Computed values

formula & symmetry & theory & CIELAB lightness L* & CIELAB a* & b* (CIELAB color) & chroma C* \\
\hline
CaZn$_6$Al & P4/mmm & r2SCAN & 86 & 7 & 3 & 7 \\
Sc$_3$Ni$_2$Al$_7$ & R$\bar{3}$m & r2SCAN & 78 & 2 & 0.00 & 2 \\
MgHg & Pm-3m & r2SCAN & 97 & -6 & 12 & 14 \\
Zr$_8$RhPd$_3$ & P4/mmm & r2SCAN & 82 & 0.00 & 2 & 2 \\
BaAuGaGe$_2$ & I$\bar{4}$m2 & r2SCAN & 80 & -1 & 2 & 3 \\
Y$_2$NiAu & P2$_1$/m & r2SCAN & 81 & -2 & 4 & 4 \\
NbWSeS3 & Pm & r2SCAN+rVV10 & 65 & -2 & -3 & 4 \\
Ni4B3 & Pnma & r2SCAN & 80 & 1 & 5 & 5 \\
SrPtSnGe$_2$ & I4mm & r2SCAN & 76 & 0.00 & 1 & 1 \\
NbMnPd$_2$ & P4/mmm & r2SCAN & 83 & -2 & -2 & 3 \\
TiPdPt$_2$ & P4/mmm & r2SCAN & 84 & -1 & -2 & 2 \\
Ca$_2$MgPd$_2$ & Immm & r2SCAN & 79 & 9 & 7 & 12 \\
Ca$_2$Y$_2$Pd$_3$ & R$\bar{3}$m & r2SCAN & 81 & -2 & 18 & 18 \\
Ca$_2$Ir$_2$Ge$_2$C & C2/m & r2SCAN & 69 & 4 & -2 & 4 \\
Mg$_2$Pd$_9$As & P4/mmm & r2SCAN & 83 & 0.00 & 0.00 & 0.00 \\
BiAlSe$_2$ & R$\bar{3}$m & r2SCAN+rVV10 & 68 & -14 & -2 & 14 \\
AgAu$_2$Al$_2$ & P4/mbm & r2SCAN & 90 & 1 & 2 & 2 \\
LaY$_2$Pd$_2$ & P4/mbm & r2SCAN & 81 & 0.00 & 8 & 8 \\
Ba2MgZn7 & P-4m2 & r2SCAN & 81 & 7 & 1 & 7 \\
Y$_3$Ru$_2$Ge$_4$ & C2/m & r2SCAN & 73 & 0.00 & 1 & 1 \\
MgZr$_5$In$_4$ & P4/mmm & r2SCAN & 73 & 2 & -1 & 2 \\
Cu$_3$Ag$_2$In$_8$ & Cmmm & r2SCAN & 93 & -1 & 0.00 & 1 \\
Sc$_2$RuPt & Fm$\bar{3}$m & r2SCAN & 72 & 10 & 9 & 13 \\
La$_3$ScMg$_4$ & P4/mmm & r2SCAN & 81 & 5 & 2 & 5 \\